Q: What does r²SCAN give for a Zn atom (bonded to 5 O; to 4 O without the defect; 2.41 Å from the defect) at interstitial H (charge -1; as a hydroxyl; nearest metals Zn at 2.4 Å, Zn at 2.4 Å, Zn at 2.7 Å, Zn at 2.7 Å and Zn at 3.0 Å) in amorphous In-Zn oxide (In:Zn = 1:5) (remark: such values missed their lab check; a learned potential made the glass; it may ionize in a larger cell; metals trap two of the electrons, and in HSE06 such forms are almost never as stable as charge +1; includes a lasting rearrangement of the glass)?
A: The electric quadrupole interaction constant C_Q(⁶⁷Zn) is -7.3 MHz and the quadrupolar asymmetry parameter η_Q is 0.31.